Task: estimate the r2SCAN-D4//ωB97X-D3(BJ) result for the reactant complex of the gas-phase abstraction Cu(hfac)(vtms) + OH → Cu(Si(CH2)(CH3)2(CHCH2))(hfac) + H2O (doublet; hfac: hexafluoroacetylacetonate, vtms: vinyltrimethylsilane, SiC5H12) (remark: not checked against measurements).
Answer: H(298 K) − ΣH(free reactants, 298 K) -140.8 kJ/mol

Q: What does RPBE ΔSCF on r2SCAN+rVV10 geometries give for an N atom (bonded to 2 H and C, and to Mo of the surface) of intact adsorbed tBuNH2 on pristine Mo(110) (adsorbed at a surface density of 0.89 × 10¹⁴ per cm²) (remark: its lab check passed, but had no case like this)?
A: The N 1s BE (vs. E$_F$, one-point calibration to experiment) is 399.73 eV.

Task: estimate the r2SCAN+rVV10//rev-vdW-DF2 result for atomic H adsorbed on Ir(111) precovered with 4.8 I per nm² (1.03 nm² cell) (remark: the same calculation in rev-vdW-DF2 missed its lab check on clean surfaces).
Answer: formation energy relative to H$_2$(g) -0.60 eV and adsorption energy relative to that on the clean surface (positive = destabilized) 0.02 eV

Q: What does harmonic transition-state theory on rev-vdW-DF2 give for breakdown of CHNC(CH$_3$)NC already adsorbed on Al/Ru-terminated RuAl(110) into CH$_3$C(N)NC* and CH* (remark: this method missed its lab check on barriers)?
A: The log10(k$_f$/s⁻¹) at 200 °C is 1.7, the log10(k$_f$/s⁻¹) at 300 °C is 3.8, the log10(k$_f$/s⁻¹) at 400 °C is 5.2 and the log10 of the reverse rate coefficient in s⁻¹ per surface site at 300 °C, for unit coverages of the reacting species is 0.3.

Task: estimate the r²SCAN result for the vacancy-H pair ($\mathrm{V_{O}}$–$\mathrm{H_{i}}$) in zircon-type ZrSiO$_4$ (charge -3, C1 symmetry, local vibrational mode: the 3rd highest of 3, in a phonon gap) (remark: its lab check passed, but had no case like this; may lie within the host's longitudinal optical band).
Answer: mode frequency (harmonic) 707 cm-1

Q: What does r2SCAN+rVV10 on rescaled r2SCAN geometries give for interstitial I ($\mathrm{I_{i}}$) in CoSi (P2$_1$3, cubic) (I kicks out one Si and occupies its site, HI and H$_2$ partial pressures of 1 bar each, neglecting compound formation) (remark: not checked against measurements; the small cell strains the interstitial, raising its energy)?
A: The log10 of the equilibrium concentration of dissolved I in atoms per host atom at 100 °C is -170.9, the log10 of the equilibrium concentration of dissolved I in atoms per host atom at 400 °C is -97.2 and the log10 of the equilibrium concentration of dissolved I in atoms per host atom at 800 °C is -62.9.

Q: What does r²SCAN give for cubic SrTiO3 (Pm-3m) with Sn on 3.7% of the Ti sites (6.2×10²⁰ cm⁻³) (periodic array of neutral dopants, at the undoped r2SCAN lattice, no spin-orbit coupling) (remark: not checked against measurements; forms that distort the whole host were lower)?
A: The number of free carriers per dopant atom in the host bands is 0.00.

Task: estimate the rev-vdW-DF2 on r2SCAN+rVV10 geometries result for the reaction W-O + H2O → W-OH + H-O of one molecule with one W-O bond in amorphous WO3 (at one 1.76 Å bond picked for a low transition state, with the attacked W bonded to 5 O, and the leaving O to 2 W at an angle of 126° to the bond) (remark: not checked against measurements; a learned potential made the glass; other bonds change too; its cells are open ones, with large voids; the search is unsure in glasses with a metal).
Answer: pre-reaction complex (PRC) formation energy from the free gas molecule and the empty glass host -0.70 eV

Q: What does r²SCAN give for the Al-vacancy pair ($\mathrm{Al_{Ga}}$–$\mathrm{V_{Ga}}$) in hexagonal GaN (charge -2, C1 symmetry, local vibrational mode: the 5th highest of 5 found about its light atoms, in a phonon gap)?
A: The fraction of the mode's kinetic energy localized on the defect's Al atom is 0.33, the mode kinetic energy fraction on the larger contributor of 2 nearby N atoms is 0.12, the squared amplitude of the normalized mass-weighted eigenvector on a Ga atom close to the defect is 0.08, the modal KE fraction (nearby N, lower value of 2) is 0.06, the fractional contribution to the kinetic energy of the mode from one nitrogen atom located 1.91 Å from the defect aluminum is 0.05 and the inclination to the c axis of the motion of the aluminum atom in the defect is 16 °.

Task: estimate the r²SCAN result for an O atom (bonded to 2 Ga and 1 Zn; 3.15 Å from the defect) at an O vacancy holding one H (charge +1; as H on metal; the missing O was bonded to 3 Ga; nearest metals Ga at 1.8 Å, Ga at 2.0 Å, Ga at 2.5 Å, Ga at 3.4 Å and In at 3.6 Å) in amorphous 1:4:1 indium-gallium-zinc oxide (remark: such values missed their lab check; a learned potential made the glass).
Answer: C_Q(¹⁷O) -5.07 MHz and EFG asymmetry parameter η 0.61

Q: What does r2SCAN+rVV10 give for cubic zinc-blende BeO with 16.7% of the cations substituted by Mg (no applied stress, one SQS realization with cell contents Be$_{40}$Mg$_8$O$_{48}$) (remark: not checked against measurements)?
A: The unit-cell dimension a is 3.921 Å.

Q: What does ωB97X-D3(BJ) give for the gas-phase oxidative addition Cu(hfac) + HCl → CuH(hfac)Cl (hfac: hexafluoroacetylacetonate)?
A: The first reactant's Hirshfeld charge on copper is 0.47 e, the r(Cl-H) for the reacting bond of reactant 2 is 1.28 Å, the second-reactant Mayer bond order for the Cl–H bond that undergoes reaction is 0.99 and the Hirshfeld charge of the chlorine atom in the second reactant is -0.13 e.